Computed values

Formula	Space group	System	measured	Functional	Remark	Result
HfZrTa<sub>2</sub>Se<sub>8</sub>	C2/m, #12	atomically thin sheet, 2 ML	-	r²SCAN+D3(BJ)	-	electron work function 5.00 eV
Ti5V7	P-3m1	(10-10) surface, 8.6 Å film	-	HSE12s	doubtful: it includes the strain energy of another functional's geometry	surface energy γ 1.85 J m-2
Cu<sub>2</sub>CdGeS<sub>3</sub>Se	Cm, #8	(010)-oriented surface, d<sub>slab</sub> = 7.8 Å	-	PBEsol	-	electron affinity χ 4.25 eV
Nb<sub>2</sub>NiGe<sub>2</sub>	C2/m, #12	(001)-oriented surface, d<sub>slab</sub> = 8.2 Å	-	r²SCAN+rVV10	-	electron work function 4.15 eV
TaMoCo<sub>5</sub>Pt	Amm2, #38	-	-	PBEsol+DMFT	-	maximum PM-phase persistent d-shell moment 0.344 Bohr magnetons; maximum instantaneous local moment of a d shell 1.786 Bohr magnetons
V<sub>3</sub>W<sub>2</sub>Mo<sub>3</sub>	Immm, #71	-	-	PBEsol	without LO-TO splitting	highest Γ-point phonon frequency 293 cm⁻¹
Zr<sub>5</sub>Ge<sub>3</sub>O	P6<sub>3</sub>/mcm, #193	neutral Va<sub>O</sub>, 36-atom host supercell	-	r2SCAN	-	near-Fermi-level density of states (DOS, window half-width ≈ 0.4 eV) 0.426 states/eV per atom
MgCdHgS<sub>3</sub>	Imm2, #44	(010)-oriented surface, d<sub>slab</sub> = 10.3 Å	-	r²SCAN+rVV10+SOC	-	ionization potential (IP) 6.03 eV
Ag2BeSe4Sn	I-42m	-	-	PBEsol	-	cell volume per atom 23.8 A^3/atom
chalcopyrite-type zinc silicon phosphide	-	Br<sub>P</sub>, site fraction 1/16	undoped ZnSiP2 (chalcopyrite, I-42d): band gap 2.07 eV (298 K, pseudodirect, possibly indirect)	DD-r²SCANH	-	calculated width of the largest electronic gap close to E<sub>F</sub> 0.982 eV; calculated electronic gap between occupied and empty levels 0.659 eV
MnCu2Al Heusler alloy	Fm-3m	Si substituting for Al, 25% Si	-	r²SCAN+rVV10	-	near-Fermi-level density of states (DOS, window half-width ≈ 0.4 eV) 0.285 states/eV per atom; net spin magnetisation per cell 15.09 Bohr magnetons; maximum site-projected spin moment 3.876 Bohr magnetons
MgBeZnTe3	P3m1	(11-20) surface, 6.4 Å film	-	r2SCAN	-	ionization potential (IP) 5.70 eV
Sr<sub>2</sub>Ag<sub>2</sub>ZrS<sub>5</sub>	C2/m, #12	(010)-oriented surface, d<sub>slab</sub> = 3.9 Å	-	TASK	-	electron affinity χ 2.01 eV
SrCoN<sub>2</sub>	Cmce, #64	-	-	PBEsol	-	cell volume per atom 13.5 A^3/atom
ZrSnS<sub>2</sub>Se<sub>2</sub>	P-3m1, #164	Sb<sub>Sn</sub>, site fraction 1/4	-	r²SCAN+D3(BJ)	doubtful: the moment doesn't fit the electron count, so bands are partly filled on this k-mesh	net spin magnetisation per cell 0.556 Bohr magnetons; maximum site-projected spin moment 0.089 Bohr magnetons
MgZn<sub>3</sub>Se<sub>3</sub>Te	R3m, #160	Cu<sub>Zn</sub> (site 3 of 3), site fraction 1/12	-	HSE06	doubtful: a missing or small moment may come from starting with too little spin, or none	calculated width of the largest electronic gap close to E<sub>F</sub> 1.354 eV; net spin magnetisation per cell 0.000 Bohr magnetons; maximum site-projected spin moment 0.000 Bohr magnetons